Within r²SCAN, K3Na6As2P (Immm) is found to have a hole conductivity effective mass (directional harmonic mean) of 0.356 m0, a maximum zone-centre vibrational frequency of the computational cell of 207.7 1/cm and a mixing enthalpy with respect to Fm-3m KNa2P and Fm-3m KNa2As of 1.098 meV per atom. AgSbS2 (Pnma) was studied in r2SCAN+D3(BJ)-ATM, where its hole conductivity effective mass (directional harmonic mean) equals 1.338 m0. Within AM05, LiCd2AlO4 (I-42m) (remark: doubtful) is found to have a hole conductivity effective mass (directional harmonic mean) of 3.190 m0. RbKZn2Sb2 (P-3m1) was studied in vdW-DF3-opt2, where its hole conductivity effective mass (directional harmonic mean) equals 0.065 m0. Within LDA, TlKF2 (R-3m) (remark: doubtful) is found to have a hole conductivity effective mass (directional harmonic mean) of 3.555 m0. Ca2AuN (R3m) was studied in r²SCAN (remark: doubtful: two programs disagree under PBEsol), where its hole conductivity effective mass (directional harmonic mean) equals 3.203 m0. Within r2SCAN-L, barium orthostannate (Ba2SnO4) (Pbam) is found to have a hole conductivity effective mass (directional harmonic mean) of 1.860 m0. Within PBEsol+D3(BJ), Be2Mg2STe3 (Pmm2) is found to have a hole conductivity effective mass (directional harmonic mean) of 0.376 m0.